First-principles data

r2SCAN run on La2Pd3AuAl4 (space group P-4m2) finished: density of states at the Fermi level = 0.70 per eV per atom
r2SCAN run on TiTa5Ru6 (space group Immm, orthorhombic) finished: density of states at the Fermi level = 0.77 per eV per atom
r2SCAN run on ZrMn2 (space group R-3m) finished: density of states at the Fermi level = 0.80 per eV per atom
r2SCAN run on RuRhPt2 (space group Cm, monoclinic) finished: density of states at the Fermi level = 1.03 per eV per atom
r2SCAN run on YMg2Ir (space group Pnma, orthorhombic) finished: density of states at the Fermi level = 0.61 per eV per atom
r2SCAN run on Zn2CrN3 (space group Cmc2_1, orthorhombic) finished: density of states at the Fermi level = 0.16 per eV per atom
r2SCAN run on Zr6IrAu (space group I4/mmm, tetragonal) finished: density of states at the Fermi level = 0.69 per eV per atom
r2SCAN run on Sc2ZnP (space group Amm2, orthorhombic) finished: density of states at the Fermi level = 0.59 per eV per atom
r2SCAN run on TiIr2Be (space group Fm-3m, cubic) finished: density of states at the Fermi level = 0.018 per eV per atom
r2SCAN run on V2FePt6 (space group P-62m, hexagonal) finished: density of states at the Fermi level = 0.63 per eV per atom
r2SCAN run on Ni5Ge2 (space group C2/c, monoclinic) finished: density of states at the Fermi level = 0.65 per eV per atom
r2SCAN run on CaNi6Ga6 (space group Immm, orthorhombic) finished: density of states at the Fermi level = 0.51 per eV per atom
r2SCAN run on Ag5GaAl2 (space group Pbam, orthorhombic) finished: density of states at the Fermi level = 0.27 per eV per atom
r2SCAN run on Sr5Ga5Si (space group P-6m2) finished: density of states at the Fermi level = 0.34 per eV per atom
r2SCAN run on Sc2Sn5 (space group Pmmn, orthorhombic) finished: density of states at the Fermi level = 0.39 per eV per atom
r2SCAN run on Ti8MoBi2 (space group C2/m, monoclinic) finished: density of states at the Fermi level = 0.60 per eV per atom